DFT results

Compound	Case	Theory	Remark	Initial-state O 1s binding-energy shift (relative to its element's mean in the defect-free film) [eV]	Initial-state O 1s binding-energy shift (relative to the same atom without the defect) [eV]
InGaZnO₄ in the amorphous state	O atom (bonded to 2 In and 2 Zn; 3.73 Å from the defect) at an O vacancy (charge +2; the missing O was bonded to 1 In, 1 Ga and 2 Zn; nearest metals Ga at 2.0 Å, Zn at 2.1 Å, Zn at 2.2 Å, In at 2.4 Å and Ga at 3.5 Å)	r2SCAN	not checked against measurements; a learned potential made the glass; without the cell's charged background, about 0.2 eV higher per unit of positive charge; with the core hole its sign may differ	0.71	0.10